First-principles data

Formula & System & Theory & Remark & Dissociation energy D_0 [eV] \\
\hline
the gas-phase dissociation Al(CF3)Cl⁻ → AlCl⁻ + CF3 & - & ωB97M-V//ωB97X-D3(BJ) & not checked against measurements & 3.67 \\
gas-phase dissociation iPrCpH⁺ → iPrCp⁺ (rearranged) + H & parent molecule: 1-isopropylcyclopentadiene & ωB97M-V//ωB97X-D3(BJ) & not checked against measurements & 2.69 \\
gas-phase dissociation Te(NMe2)2⁺ → Te(NMe2) + NMe2⁺ & - & ωB97M-V//ωB97X-D3(BJ) & not checked against measurements; a ground state's spin is unsure; the ion is taken intact, though it has a lower isomer & 3.42 \\
gas-phase dissociation Si(tBu)F2⁻ → Si(tBu)F⁻ + F & - & ωB97M-V//ωB97X-D3(BJ) & not checked against measurements & 6.46 \\
the gas-phase dissociation BO2⁺ → BO + O⁺ & - & ωB97M-V//ωB97X-D3(BJ) & not checked against measurements; unsure, as CCSD(T) disagrees & 6.48 \\
elimination of a neutral H atom from the gas-phase CH$_{2}$(SiH$_{3}$)$_{2}$⁺ cation, with rearrangement of the resulting SiH$_{3}$CH$_{2}$SiH$_{2}$⁺ & parent molecule: 1,3-disilapropane & ωB97M-V//ωB97X-D3(BJ) & not checked against measurements & 0.51 \\
the gas-phase dissociation GaCl(OEt)⁺ → Ga(OEt) + Cl⁺ & - & ωB97M-V//ωB97X-D3(BJ) & not checked against measurements & 7.55 \\
gas-phase dissociation GeH2(NCMe)⁺ → GeH(NCMe)⁺ + H & NCMe: acetonitrile & ωB97M-V//ωB97X-D3(BJ) & not checked against measurements & 1.84 \\
gas-phase dissociation HfBr(NMe2)2⁺ → Hf(NMe2)2 + Br⁺ & - & ωB97M-V//ωB97X-D3(BJ) & not checked against measurements & 10.14 \\
gas-phase dissociation SiCpCl2⁻ → SiCl2 + Cp⁻ & - & ωB97M-V//ωB97X-D3(BJ) & not checked against measurements & 2.07 \\
SiOF⁻(g) → SiO⁻(g) + F(g) & - & ωB97M-V//ωB97X-D3(BJ) & not checked against measurements & 6.47 \\
gas-phase reaction Sn(NH$_{2}$)⁻ → Sn⁻ + NH$_{2}$ & - & ωB97M-V//ωB97X-D3(BJ) & not checked against measurements & 2.43 \\
gas-phase dissociation ZnMe2(NMe3)⁺ → ZnMe(NMe3)⁺ + CH3 & - & ωB97M-V//ωB97X-D3(BJ) & not checked against measurements & 0.34 \\
the gas-phase dissociation LaEtCl2⁻ → LaEtCl⁻ (rearranged) + Cl & - & ωB97M-V//ωB97X-D3(BJ) & not checked against measurements & 5.42 \\
dissociation of gaseous SnH$_{2}$(SiH$_{3}$)⁻ into SnH$_{2}$⁻ and SiH$_{3}$ & - & ωB97M-V//ωB97X-D3(BJ) & not checked against measurements & 2.76 \\
gas-phase dissociation Ti(C5Me5)(OMe)⁺ → Ti(C5Me5) + OCH3⁺ (rearranged) & - & ωB97M-V//ωB97X-D3(BJ) & not checked against measurements; a ground state's spin is unsure & 6.67 \\